Calculated properties

At the DFT (r2SCAN) level, orthorhombic CaAuIn2 in Cmcm shows a ρ of 8.19 g/cm^3 and a Fermi-level density of states of 0.27 per eV per atom. At the DFT (r2SCAN) level, cubic Ca3Y2Ti3O12 in Ia-3d shows a ρ of 3.87 g/cm^3, a formation energy ΔEcp relative to the most competing phases of 19 meV atom⁻¹ and a cohesive energy per atom of 6.67 eV/atom. At the DFT (r2SCAN) level, hexagonal YSe in P6_3/mmc shows a ρ of 5.74 g/cm^3, a formation energy ΔEcp relative to the most competing phases of 21 meV atom⁻¹, a cohesive energy per atom of 5.31 eV/atom and a Fermi-level density of states of 0.23 per eV per atom. At the DFT (PBE) level, Lu3H in R3m shows a ρ of 9.56 g/cm^3, a formation energy ΔEcp relative to the most competing phases of 44 meV atom⁻¹, a cohesive energy per atom of 3.90 eV/atom and a Fermi-level density of states of 0.78 per eV per atom. Measurements on ScAlO3 (perovskite, Pnma) find a density of 4.28 g/cm³. At the DFT (r2SCAN) level, ScAlO3 in P63cm shows a ρ of 3.89 g/cm^3 and a cohesive energy per atom of 6.80 eV/atom. In the lab, LuH2 (Fm-3m) shows a density of 9.22 g/cm³ (fluorite). According to r²SCAN+rVV10, fluorite-type LuH2 has a ρ of 9.54 g/cm^3, a formation energy ΔEcp relative to the most competing phases of -27 meV atom⁻¹, a cohesive energy per atom of 3.87 eV/atom and a Fermi-level density of states of 0.18 per eV per atom. At the DFT (r2SCAN) level, monoclinic Pb3In2Se6 in C2/m shows a ρ of 7.07 g/cm^3, a formation energy ΔEcp relative to the most competing phases of 68 meV atom⁻¹ and a cohesive energy per atom of 3.20 eV/atom. According to DFT (r2SCAN), CaTa2O6 in Pnma has a ρ of 7.41 g/cm^3, a formation energy ΔEcp relative to the most competing phases of -29 meV atom⁻¹ and a cohesive energy per atom of 7.18 eV/atom. At the r²SCAN+rVV10 level, tetragonal Au3Cd5 in I4/mcm shows a ρ of 12.36 g/cm^3, a formation energy ΔEcp relative to the most competing phases of -19 meV atom⁻¹, a cohesive energy per atom of 2.47 eV/atom and a Fermi-level density of states of 0.14 per eV per atom. In experiments on Cu2ZnGeS4 (Pmn21), the density is 4.34 g/cm³ (orthorhombic, experimental density). According to r²SCAN+rVV10, wurtzite-stannite Cu2ZnGeS4 has a ρ of 4.46 g/cm^3, a formation energy ΔEcp relative to the most competing phases of 6 meV atom⁻¹ and a cohesive energy per atom of 3.85 eV/atom. According to DFT (r2SCAN), orthorhombic Ba2Y3Si2O8F5 in Pba2 has a ρ of 4.77 g/cm^3, a formation energy ΔEcp relative to the most competing phases of 3 meV atom⁻¹ and a cohesive energy per atom of 6.47 eV/atom. According to r²SCAN+U, rhombohedral NiCo2MnO6 in R3 has a ρ of 6.03 g/cm^3 and a formation energy ΔEcp relative to the most competing phases of 59 meV atom⁻¹. At the r²SCAN+rVV10 level, orthorhombic PtGeS in Pca2_1 shows a ρ of 9.79 g/cm^3, a formation energy ΔEcp relative to the most competing phases of -232 meV atom⁻¹ and a cohesive energy per atom of 5.11 eV/atom. At the DFT (r2SCAN) level, cubic Li2MgIn in Fm-3m shows a ρ of 3.41 g/cm^3, a formation energy ΔEcp relative to the most competing phases of 26 meV atom⁻¹, a cohesive energy per atom of 2.09 eV/atom and a Fermi-level density of states of 0.29 per eV per atom. At the DFT (r2SCAN) level, tetragonal Mn2AuH in I-4m2 shows a ρ of 10.13 g/cm^3, a cohesive energy per atom of 3.22 eV/atom and a Fermi-level density of states of 0.373 per eV per atom. At the DFT (PBE) level, Ti4Ir3Al in Im-3m shows a ρ of 10.75 g/cm^3, a formation energy ΔEcp relative to the most competing phases of 125 meV atom⁻¹, a cohesive energy per atom of 6.47 eV/atom and a Fermi-level density of states of 1.46 per eV per atom. At the DFT (r2SCAN) level, trigonal AcGaTeO6 in P312 shows a ρ of 6.86 g/cm^3, a formation energy ΔEcp relative to the most competing phases of -54 meV atom⁻¹ and a cohesive energy per atom of 5.11 eV/atom. At the DFT (r2SCAN) level, orthorhombic ScOBr in Pmmn shows a ρ of 3.73 g/cm^3, a formation energy ΔEcp relative to the most competing phases of -39 meV atom⁻¹ and a cohesive energy per atom of 5.78 eV/atom. According to DFT (r2SCAN), RaWO4 in I41/amd has a ρ of 6.39 g/cm^3, a formation energy ΔEcp relative to the most competing phases of 44 meV atom⁻¹ and a cohesive energy per atom of 6.25 eV/atom. At the r²SCAN+rVV10 level, K2MgSe2 in Ibam shows a ρ of 2.85 g/cm^3, a formation energy ΔEcp relative to the most competing phases of -29 meV atom⁻¹ and a cohesive energy per atom of 3.27 eV/atom. At the DFT (PBEsol) level, hexagonal MgZnGa in P6_3mc shows a ρ of 5.10 g/cm^3 and a Fermi-level density of states of 0.34 per eV per atom. At the DFT (r2SCAN) level, ThMn2Al5 in Immm shows a ρ of 5.53 g/cm^3, a formation energy ΔEcp relative to the most competing phases of 107 meV atom⁻¹, a cohesive energy per atom of 4.06 eV/atom and a Fermi-level density of states of 0.47 per eV per atom. According to DFT (PBE), tetragonal LiGa3 in I4/mmm has a ρ of 5.30 g/cm^3, a formation energy ΔEcp relative to the most competing phases of 16 meV atom⁻¹, a cohesive energy per atom of 2.55 eV/atom and a Fermi-level density of states of 0.31 per eV per atom. When PbTiO3 (P4mm) is measured, the density is 7.82 g/cm³ (macedonite, tetragonal, natural mineral). At the DFT (LDA) level, tetragonal PbTiO3 in P4mm shows a ρ of 8.35 g/cm^3.